Simulation summary

- w-AlN, aluminum–nitrogen divacancy, charge -1, spin 1/2, about Cs symmetry, nucleus: Al with 3 N at 1.84 to 1.85 Å, with the most spin, mean of 2 alike: HSE06 (remark: the isotropic part lacks core polarization) a_iso(²⁷Al) 108 MHz, axial hyperfine coupling constant b of ²⁷Al with A∥ = a + 2b 16.5 MHz
- amorphous Al2O3 with 7.2 F per nm², etch step HCl(g) → Cl (on 1 Al) + H (on 1 O) (HCl splitting its H-Cl bond, starting over Al and O), 1.11 nm² cell: transition-state theory on r2SCAN+rVV10 (remark: not checked against measurements; a lower path may exist; a surface atom is also pulled from its site; one patch of a glass that a learned potential made; the surface is metastable, as it has a lower form) log₁₀[r(1 Torr, 600 °C)/s⁻¹] for reaction from the gas phase (r per free site) 4.3, common logarithm of the rate coefficient in s⁻¹ for crossing the barrier from the adsorbed state at 25 °C 6.9, common logarithm of the rate coefficient in s⁻¹ for crossing the barrier from the adsorbed state at 250 °C 9.5, common logarithm of the rate coefficient in s⁻¹ for crossing the barrier from the adsorbed state at 600 °C 10.9
- vacuum-separated ZrO2 (101) slab containing 5 cation planes and constructed from the tetragonal structure (space group P42/nmc), 1 adsorbed HCl per face per 45 Å² surface unit cell, indices based on a 3.6 × 3.6 × 5.2 Å unit cell: one-shot HSE06 on r2SCAN+rVV10 orbitals and geometries (remark: this method missed its lab check; sensitive to the arrangement of H; the k-mesh can miss a band edge) bulk-referenced ionization potential (average of the two surfaces) 8.86 eV
- a-InGaZnO4, O atom (neighbours Ga at 1.95 Å (which has 4 O), In at 2.15 Å (5 O), In at 2.20 Å (5 O), In at 2.31 Å (5 O)), quenched structure 1, no defects, broadening of 1 eV, energy axis shifted so the ZnO peak matches experiment: r2SCAN with half a core hole (remark: not checked against measurements; a learned potential made the glass) σ_peak (O K-edge absorption, 1st of 5 peaks) 1.07 Mb, σ_peak (O K-edge, 2nd of 5 peaks) 1.12 Mb, O K-edge absorption cross section at the 3rd of 5 peaks 0.98 Mb, O K-edge NEXAFS peak height (absolute cross section, 4th of 5 peaks) 0.74 Mb, O K-edge NEXAFS peak height (absolute cross section, 5th of 5 peaks) 0.46 Mb